Calculated properties

compound; symmetry; case; functional; remark; surface energy [J/m2]
tetragonal ScCu₂; I4/mmm, tetragonal; (110) facet; r2SCAN; -; 1.41
monoclinic Cd₂Ge₂As₃P; C2, monoclinic; (101̄) facet; r2SCAN; -; 0.73
tetragonal Ti₂NbSi; P4₂/n, tetragonal; (120) facet; PBEsol; -; 2.38
NaLa(CO3)2; Pmc21; (112) surface; r2SCAN+rVV10; -; 0.72
orthorhombic CaMgSi; Pnma, orthorhombic; (101) facet; r2SCAN; -; 0.91
orthorhombic Sr₂MgP₂; Cmc2₁, orthorhombic; (021) facet; r2SCAN+rVV10; may be polar; 1.01
trigonal FeCo₄Ga; P3m1, trigonal; (0001) facet; r2SCAN; -; 2.13
tetragonal MgNi₂Si₂; I4/mmm, tetragonal; (114) facet, no spin; r2SCAN; -; 1.41
Cu2Al2Se3S; C2; (001) surface; r2SCAN+rVV10; -; 0.66
trigonal TiTa₂Fe₈Al; P3m1, trigonal; (101̄0) facet; r2SCAN; -; 2.57
tetragonal La₃Ta₂N₆; I4/mmm, tetragonal; (102) facet; r2SCAN; -; 1.45
tetragonal ScFe₄Al₈; I4/mmm, tetragonal; (101) facet; r2SCAN; -; 1.91
monoclinic MnSiB; P2₁/m, monoclinic; (001) facet; r2SCAN; -; 2.07
cubic NiP₃; Im3̄, cubic; (110) facet, no spin; r2SCAN; -; 0.90
4Ha-TaSe₂; -; (0001) facet; r2SCAN+rVV10; -; 0.20
monoclinic GaVO₄; P2/c, monoclinic; (120) facet; r2SCAN; -; 0.90
LaBi3S6; P21/m; (10-1) surface; r2SCAN+rVV10; -; 0.45
tetragonal beta-Bi₂O₃; -; (001) facet; r2SCAN+rVV10; -; 0.58
trigonal Sm₃Mg₂Al; P3̄m1, trigonal; (101̄1) facet; r2SCAN; perhaps lowered by a distortion; 1.10
hexagonal PbTe; P6₃/mmc, hexagonal; (101̄0) facet; r2SCAN+rVV10; -; 0.39
orthorhombic In₂Te₂S; Imm2, orthorhombic; (100) facet; r2SCAN+rVV10; -; 0.45
tetragonal Y₃ZnIn₂; P4/mmm, tetragonal; (111) facet; r2SCAN; -; 1.14
trigonal V₃Cr₂Ga; P3̄m1, trigonal; (0001) facet, no spin; PBEsol; -; 2.73
orthorhombic perovskite ScAlO₃; -; (120) facet; r2SCAN; -; 1.86
ZrNiPb; F-43m; (100) surface, no spin; r2SCAN; may be polar; 1.81
tetragonal Cd₄ZnS₅; I4̄, tetragonal; (132) facet; r2SCAN+rVV10; -; 0.60
tetragonal Hf₂Ni; I4/mcm, tetragonal; (111) facet, no spin; r2SCAN; -; 2.14
Y2MnIr3; P63/mmc; (0001) surface; r2SCAN; -; 1.86
monoclinic Na₅GaGe₂; P2₁/m, monoclinic; (001) facet; r2SCAN; -; 0.31
rhombohedral MgCdTi₂O₆; R3, rhombohedral; (101̄4) facet; r2SCAN; -; 1.03
monoclinic Hf₂GaSi; P2₁/m, monoclinic; (111) facet; r2SCAN; -; 1.76
RuSn; P213; (201) surface; r2SCAN; -; 1.44